First-principles data

| compound | space group | case | method | remark | E$_b$ of interstitial O to the vacancy (no ZPE, E$_b$ > 0 for attraction) [eV] | energy released when the vacancy captures an interstitial O atom (positive if exothermic, with r²SCAN zero-point correction) [eV] |
|---|---|---|---|---|---|---|
| TiB2 | P6/mmm | O trapped at a vacancy of Ti, O next to 2 B | RPBE on rescaled r²SCAN geometries | not checked against measurements | 2.03 | 2.07 |
| HfN | Fm-3m | O trapped at a vacancy of N, O next to 6 Hf | r²SCAN+rVV10 on rescaled r²SCAN geometries | not checked against measurements | 3.53 | 3.60 |